DFT results

PBEsol+DMFT run on delafossite CuGaO2 [R-3m], Pd substituting for Cu, 25% Pd finished: long-time d-shell moment in the paramagnet (maximum over sites) = 0.480 Bohr magnetons, largest instantaneous d-shell magnetic moment = 0.840 Bohr magnetons
DFT-LDA run on (110)-oriented ZrRuCoGa surface [F-43m], 6.5 Å thick film (remark: doubtful: it includes the strain energy of another functional's geometry) finished: γ_surf = 2.32 J/m^2
r2SCAN meta-GGA run on Rb3K2LiBi2 [R-3m] finished: bulk modulus = 12 GPa
HSE06 hybrid DFT run on CaRh2GaSi [P4/nmm] finished: calculated bandgap = 0.00 eV